Simulation summary

Task: estimate the r2SCAN+rVV10//rev-vdW-DF2 result for NO on Ru(0001) precovered with C5HF6O2 (hfac) at 1.3 per nm² (1.59 nm² cell, hfac: hexafluoroacetylacetonate) (remark: the same calculation in rev-vdW-DF2 missed its lab check on clean surfaces; the clean surface's cell may differ in width).
Answer: weakening of adsorption relative to the clean surface (positive if weaker) -0.05 eV